Simulation summary

compound & system & method & remark & result \\
\hline
OH-terminated amorphous Al$_{2}$O$_{3}$ (7.2 OH nm⁻²) & reaction Mo(C6H6)2 → Mo(C6H6)* + C6H6 at a full inhibitor layer of (dimethylamino)trimethylsilane (bound by SiMe3(NMe2) + H* → SiC3H9* + C2H7N; 2.7 per nm²), less one molecule per cell,, 10 Pa gas pressure, 1.11 nm² cell & transition-state theory on optB88-vdW//r2SCAN+rVV10 & not checked against measurements; a structure isn't fully relaxed; from a constrained structure, not a true saddle; one patch of a glass that a learned potential made; the slab has a lower form; the true top may be higher; with estimated vibrations & log₁₀ of the net reaction rate per surface site (s⁻¹) at 150 °C, side reactions ignored -11.4; log₁₀ of the net reaction rate per surface site (s⁻¹) at 250 °C, side reactions ignored -8.0; log₁₀ of the net reaction rate per surface site (s⁻¹) at 350 °C, side reactions ignored -6.2 \\
hydroxylated m-ZrO$_{2}$(-111) slab carrying 4.5 bridging OH per nm² & reaction C3H9OSi* + H* → C3H10OSi at a full inhibitor layer of (dimethylamino)trimethylsilane (bound by SiMe3(NMe2) + H* → SiC3H9* + C2H7N; 3.0 per nm²), lateral cell area: 1.33 nm² & transition-state theory on ωB97M-V//r2SCAN+rVV10 & r2SCAN+rVV10 missed its lab check on layers' densities and losses; the loss may only thin the layer & log₁₀ of the net reaction rate per surface site (s⁻¹) at 150 °C, side reactions ignored -6.3; log₁₀ of the net reaction rate per surface site (s⁻¹) at 250 °C, side reactions ignored -1.6; log₁₀ of the net reaction rate per surface site (s⁻¹) at 350 °C, side reactions ignored 1.6; log₁₀ of the net reaction rate per surface site (s⁻¹) at 450 °C, side reactions ignored 3.9 \\